First-principles data

At the RPBE//rev-vdW-DF2 level, the reaction Ru(Me-amd)* + H* → Ru* + HMe-amd* on Ru(10-15) (HMe-amd: N,N'-dimethylacetamidine, Me-amd: N,N'-dimethylacetamidinate) (remark: this method puts whole depositions too far uphill) shows a reaction energy (each species adsorbed separately) of 0.45 eV. At the HSE06 on r²SCAN geometries level, an O atom (bonded to 1 Ga and 3 Zn; 3.40 Å from the defect) at an O vacancy (charge 0; the missing O was bonded to 3 In and 1 Zn; nearest metals In at 1.5 Å, In at 2.0 Å, In at 2.4 Å, Zn at 2.5 Å and Zn at 3.1 Å) in InGaZnO4 in the amorphous phase (remark: such values missed their lab check; a learned potential made the glass) shows a quadrupole coupling C_Q of ¹⁷O of -2.16 MHz.